Calculated properties

crystal & space group & system & functional & remark & result \\
\hline
elementary step SiBrCl$_{2}$* + * → SiBrCl* + Cl* on TaSi$_{2}$(10-12) with Si termination & - & - & harmonic transition-state theory on optB88-vdW//rev-vdW-DF2 & the same calculation in rev-vdW-DF2 missed its lab check on barriers & lg(k$_{fwd}$/s⁻¹) at 200 °C 11.1; lg(k$_{fwd}$/s⁻¹) at 300 °C 11.4; lg(k$_{fwd}$/s⁻¹) at 400 °C 11.5; log10 of the reverse rate coefficient in s⁻¹ per surface site at 300 °C, for unit coverages of the reacting species 10.1 \\
clean Pt(111) & - & one impact of a neutral 4 eV Xe atom, target at 0 K, bombarded at 45° to the normal, line of incidence 0.88 and 1.29 Å from two Pt atoms in the top surface plane, depth zero at the highest host atom, negative on the vacuum side & r2SCAN molecular dynamics & one trajectory, not a mean & change in potential energy ΔU at t = 1.3 fs -0.07 eV; change in potential energy ΔU at t = 27.2 fs -0.10 eV; change in potential energy ΔU at t = 53.6 fs -0.11 eV; change in potential energy ΔU at t = 80.2 fs 0.02 eV; change in potential energy ΔU at t = 107.6 fs 0.49 eV; change in potential energy ΔU at t = 137.2 fs 1.49 eV \\
surface reaction Si$_{2}$H$_{6}$_ads + F_ads → SiH$_{3}$SiH$_{2}$_ads + HF_ads on Si-terminated tetragonal MoSi$_{2}$(112) & - & - & r2SCAN+rVV10//rev-vdW-DF2 & the same calculation in rev-vdW-DF2 missed its lab check; a lower path, on which other bonds change too, may exist & activation energy E$_{a}$ (reference: reactants adsorbed separately) 1.96 eV \\
gaseous CuCl(NMe3) & - & name: chloro(trimethylamine)copper & ωB97M-V//ωB97X-D3(BJ) & the ion is at best metastable & contribution of copper 4s atomic orbitals to the molecular orbital holding the excess electron in the relaxed anion 69 %; contribution of chlorine 3p atomic orbitals to the molecular orbital holding the excess electron in the relaxed anion 5 %; proportion of the added electron's orbital lying outside the occupied shells of the free atoms at the optimized anion geometry 17 %; rms radius of the anion orbital holding the extra electron after geometry relaxation 2.6 Å \\
hydrogenated amorphous silicon carbide (SiC:H) with 42% H (modelled as Si40C44H60) & - & reaction Si-CH3 + HF → Si-F + CH4 of one molecule with one Si-CH3 bond, at one 1.89 Å bond picked for a low product, with the attacked Si bonded to 4 C, and the leaving C to 3 H and 1 Si at angles of 104°, 109° and 122° to the bond & PBE0-D3(BJ) on r2SCAN+rVV10 geometries & barely checked against measurements; the glass is a bond-switching model; probably about 0.2 eV too low, to judge by coupled cluster on molecules & energy of the transition state with respect to the separated reactants (free molecule and glass) 1.64 eV; barrier height from the molecule's lowest-energy configuration adjacent to the bond 2.00 eV \\
bare β-Si$_{3}$N$_{4}$ (0001) surface & - & Cl atom (bonded to H, and to Si of the surface) of intact adsorbed HCl, surface coverage 0.67 nm⁻² & HSE06 ΔSCF on r2SCAN+rVV10 geometries & its lab check passed, but had no case like this; the surface is metastable, as it has a lower form; at best metastable, as a reacted form is lower & chlorine 2p3/2 ionisation energy referred to the adsorbate-free surface's vacuum level after calibration against a single measured line 207.78 eV \\
a-InGaZnO$_{4}$ (cooling rate 3 K/ps) & - & Ga atom (bonded to 6 O at 1.95 to 2.05 Å), pristine structure from quench run 5 & r2SCAN & such values missed their lab check; a learned potential made the glass; the sign means little, as η is near 1 & NQCC C_Q for Ga-71 -7.5 MHz; EFG asymmetry parameter η 0.91 \\
amorphous Ga2O3 & - & Ga atom (neighbours O at 1.87, 2.01, 2.04 and 2.05 Å; H at 1.52 Å; nearest metal Ga at 3.10 Å; 1.52 Å from the defect) at an O vacancy holding two H (charge 0; as two H on metals; the missing O was bonded to 3 Ga; nearest metals Ga at 1.8 Å, Ga at 1.8 Å, Ga at 2.5 Å, Ga at 3.1 Å and Ga at 3.5 Å) & r2SCAN & such values missed their lab check; a learned potential made the glass & NQCC C_Q for Ga-71 -40.3 MHz; EFG asymmetry parameter η 0.49 \\
polar orthorhombic (Pca21) Hf0.5Zr0.5O2 with Ce on 12.5% of the cation sites & - & (001) film at -2% biaxial strain, one quasi-random Hf14Zr14Ce4O64 cell, single domain, axis 1 the long one and 3 along the polarization as counted from fluorite & r2SCAN & not checked against measurements & piezoelectric charge constant d$_{33}$,f of a clamped film, perpendicular to the film plane -1.83 pm/V \\
amorphous In-Ga-Zn oxide (In:Ga:Zn = 4:2:3) & - & O atom (neighbours In at 2.19 Å (which has 4 O), In at 2.21 Å (5 O), In at 2.26 Å (6 O), In at 2.35 Å (4 O); 2.92 Å from the defect) at an O vacancy (charge +1; the missing O was bonded to 1 In, 1 Ga and 1 Zn; nearest metals In at 1.5 Å, Zn at 2.1 Å, Zn at 2.8 Å, Ga at 3.2 Å and Ga at 3.4 Å) & HSE06 on r2SCAN geometries & a learned potential made the glass; this form is never the stable one in HSE06 & s-projected atomic spin population (PAW sphere) 0.009 electrons; p-electron spin moment of the atom within its PAW sphere 0.053 electrons \\
wurtzite Al$_{0.75}$Sc$_{0.25}$N with 8.33% La on the cation sublattice & - & zero stress, one Al$_{32}$Sc$_{12}$La$_{4}$N$_{48}$ special quasirandom structure (SQS), single-domain & r2SCAN & not checked against measurements & e33 piezoelectric coefficient 2.20 C/m2; e31 piezoelectric coefficient -0.62 C/m2; e15 piezoelectric coefficient -0.42 C/m2; clamped-film piezoelectric coefficient e$_{31}$,f -1.72 C/m2 \\
amorphous In-Ga oxide (In:Ga = 1:1) & - & In atom (bonded to 6 O; 2.75 Å from the defect) at an O vacancy (charge 0; the missing O was bonded to 3 In and 1 Ga; nearest metals Ga at 1.7 Å, In at 2.0 Å, In at 2.5 Å, In at 2.7 Å and In at 3.2 Å) & HSE06 on r2SCAN geometries & such values missed their lab check, which had only other elements; a learned potential made the glass; it may ionize in a larger cell & ¹¹⁵In NMR quadrupolar coupling parameter C_Q -201 MHz \\
6-cation-layer free-standing (100) slab of C2/m θ-Al$_{2}$O$_{3}$ & - & Miller indices referred to a 11.8 × 2.9 × 5.6 Å cell, 2×1 surface cell, 3 H$_{2}$O adsorbed per 33 Å² cell on each surface & r2SCAN on r2SCAN+rVV10 geometries & not checked against measurements & energy above the bulk α polymorph (corundum, R-3c) plus free H$_{2}$O at 0 K -0.1 meV per cation; energy of the crystal that it was cut from relative to the bulk α (corundum, R-3c) phase 54.6 meV per cation \\
iridium & Fm-3m, no. 225 & substitutional silicon dopant (SiIr) & PBEsol on r2SCAN geometries & not checked against measurements & Si defect formation energy (reference: elemental bulk Si) -0.63 eV \\
clean Cu(111) & - & tricarbonyl(2,3-dimethylbutadiene)ruthenium adsorbed on a full inhibitor layer of 3-hexyne (bound by hexyne → C6H9* + ½ H2; 2.7 per nm²), less one molecule per cell,, lateral cell area 1.48 nm², under 10 Pa of gas & transition-state theory on rev-vdW-DF2//r2SCAN+rVV10 & not checked against measurements; with estimated vibrations & log10(equilibrium coverage) of the molecularly adsorbed species at 250 °C, as a fraction of sites and with reactions neglected -8.3 \\
gaseous CrI2 & - & name: chromium diiodide & r2SCAN-D4//ωB97X-D3(BJ) & not checked against measurements; probably a little low, as the bonds to iodine come out too short & VEA 2.59 eV \\